First-principles data

| Crystal | Space group | System | Theory | Calculated E_gap [eV] | expt. |
|---|---|---|---|---|---|
| Ag7Cu3 | P4/mmm | - | optB88-vdW | 0.0 | - |
| WRhPt | Imm2 | (100) surface, 5.5 Å film | HSE06 | 0.0 | - |
| P3Tc | Pnma | - | PBEsol | 0.3 | - |
| (110) Al5TaTi4 surface | P4/mmm | 7.9 Å thick | HISS | 0.0 | - |
| CaIr2Sn2 | P4/nmm | - | HSE06 | 0.0 | - |
| ordered BaSe0.5Te0.5 | Pmmn | - | PBEsol+D3(BJ) | 1.5 | - |
| (10-10) Hf6NO surface | R-3 | 8.0 Å thick | HISS | 0.0 | - |
| Al3BaZn | - | slab cut parallel to the (100) plane, ≈13 Å thick, Zn → Ga substitution at the outermost Zn sites | HISS | 0.0 | - |
| O8TaTiZr2 | C222 | - | optPBE-vdW | 0.0 | - |
| (111) BNb2Ru6 surface | Fm-3m | 4.5 Å thick | r2SCAN+D3(BJ)-ATM | 0.0 | - |
| La5P4S | I4/mmm | (001) surface, 14.9 Å film | HSE06 | 0.0 | - |
| AuMg8Rh2 | C2/m | - | r²SCAN | 0.0 | - |
| (010) Au2PRbSe4 surface | I222 | 12.0 Å thick | PBEsol | 1.3 | - |
| CMgN2 | - | slab cut parallel to the (11-20) plane, ≈8 Å thick, Mg → Cd substitution at the outermost Mg sites | r²SCAN | 3.0 | - |
| Co2PtRh | - | slab cut parallel to the (100) plane, ≈7 Å thick, Co → Ni substitution at the outermost Co sites | HSE06 | 0.0 | - |
| (110) Cu2HgSe2SiTe2 surface | Fmm2 | 14.8 Å thick | HSE06 | 0.0 | - |
| AlGa2In5Se6Te2 | Pm | - | SCAN+rVV10 | 0.4 | - |
| PdTi | - | slab cut parallel to the (100) plane, approximately 11 Å thick | HSE06 | 0.0 | - |
| (010) S3Sc2 surface | C2/c | 10.8 Å thick | HSE06 | 2.7 | bulk S3Sc2 (Fddd): band gap 2.8 eV |
| Li4Si2TeSe4S | Cm | - | HSE06 | 3.0 | - |
| (110) PtSi surface | I4/mcm | 11.6 Å thick | HSE06 | 0.0 | bulk PtSi (B31, Pnma): band gap 0 eV (a metal, no gap) |
| Fe8Si | I4/mmm | - | HISS | 0.0 | - |
| Co4Ga5Rh | P4/mmm | - | HSE06 | 0.0 | - |
| Cu4IrNi | P4/mmm | - | HSE06 | 0.0 | - |